First-principles data

## Ti2TaNb [Pmm2], superlattice, 1/1 stacking
HSE06 results
calculated band gap: 0.0 eV

## LaCeCu2Si2 [P-6m2], superlattice, 2/2 stacking
PBEsol results
density: 6.449 g/cm³
mean distance to the nearest neighbour: 2.626 Å
lattice constant a: 4.142 Å
lattice constant c: 16.03 Å
mean distance from Ce to its 12 nearest neighbours: 3.057 Å
mean distance from La to its 12 nearest neighbours: 3.184 Å

## Ni6SnSb [P-3m1], superlattice, 2/2 stacking
PBEsol+DMFT results
calculated band gap: 0.0 eV

## ErHCl, sheet
MS1 results
remark: doubtful: it includes the strain energy of another functional's geometry
energy of formation: -1.7 eV per atom

## HfZrTiAlN [Pmma], 2 + 2 superlattice
PBEsol results
volume: 16 Å³ per atom

## MgCdSe2 [I-42d]
optB88-vdW results
remark: doubtful: it includes the strain energy of another functional's geometry
energy of formation: -1.0 eV per atom

## WBC [P2/m], superlattice, 1/1 stacking
vdW-DF3-opt1 results
density of states within about 0.4 eV of the Fermi level: 0.307 states/eV per atom

## Ca2Sn2AsP [P4mm]
LDA results
density of states within about 0.4 eV of the Fermi level: 0.238 states/eV per atom
shear modulus (Hill average): 30.97 GPa
Young's modulus (Hill average): 77.48 GPa
elastic constant C11: 90.56 GPa
elastic constant C12: 56.20 GPa
elastic constant C13: 15.37 GPa